{"compound": "amorphous Ga-Zn oxide (Ga:Zn = 5:1)", "system": "Ga atom (bonded to 4 O; 3.18 Å from the defect) at interstitial H (charge +1; as a hydroxyl; nearest metals Ga at 2.4 Å, Zn at 2.5 Å, Ga at 3.0 Å, Ga at 3.1 Å and Ga at 3.2 Å)", "method": "LAK on r²SCAN geometries", "remark": "such values missed their lab check; a learned potential made the glass", "quadrupole coupling C_Q of ⁷¹Ga [MHz]": 22.4}